Simulation summary

We ran GGA-PBEsol on As1 K1 Li1 Na1 S4 (I-4, #82) and found that its hole mass (harmonic mean over directions) is 1.680 m_e, its highest zone-centre vibration of the computed cell is 400.9 cm⁻¹, its energy of mixing from KNa2AsS4 and KLi2AsS4 in the I-42m structure is -10.49 meV/atom, its shear modulus (Hill average) is 12.29 GPa, its Young's modulus (Hill average) is 31.89 GPa and its Poisson's ratio (Hill average) is 0.297.
We ran DFT-LDA on Fe2 O7 P2 (C2/m, #12) (remark: doubtful: the gap is so narrow that the bands may be crossed or inverted) and found that its calculated band gap is 0.08 eV.